pristine CoSi$_{2}$(111) terminated by a complete Si–Co–Si triple layer, surface Si atom (bonded to 3 Co and 2 Si, and to Cl of the adsorbate; 0.1 Å below the adsorbate-free surface's top heavy atom; one of 2 alike) beside intact adsorbed SnCl4, adsorbed at an areal density of 0.91/nm²; r²SCAN+rVV10 (remark: partly dissociated, with a bond stretched by over 18%; at best metastable, as a reacted form is lower); min. Si-Co bond distance 2.21 Å; distance from Si to its farthest bonded Co neighbor 2.33 Å; length of the shortest silicon–silicon bond 2.54 Å; maximum bond distance r$_{max}$(Si–Si) 2.59 Å; surface–adsorbate Si–Cl bond length 2.26 Å